Computed values

1. C1 S4 Se3 Y8 (space group R-3m, no. 166), La incorporated on the Y sublattice (La_Y) (next to 3 S and 3 Se), on 1 of 16 sublattice sites: HSE06 hybrid DFT density of states within about 0.4 eV of the Fermi energy 0.296 states/eV per atom